{"formula": "KNbC3N3", "sg": "R-3m, #166", "xc": "DFT-r2SCAN", "mass density [g/cm^3]": 2.11, "decomposition energy ΔE_d (compound minus competing phases) [meV atom⁻¹]": 555, "cohesive energy E_c [eV/atom]": 5.55}
{"formula": "ScTmTeS2", "sg": "Imm2, #44", "xc": "DFT-r2SCAN", "mass density [g/cm^3]": 4.98, "decomposition energy ΔE_d (compound minus competing phases) [meV atom⁻¹]": 20}